DFT results

crystal; symmetry; method; theoretical electronic band gap [eV]
Ni6ZnP; R-3m; r²SCAN; 0.0